Computed values

gaseous AlH3(NH3)⁺, doublet, cation of: amminetrihydridoaluminium / ωB97X-D3(BJ) / largest hydrogen–aluminum–nitrogen bond angle: 113 degrees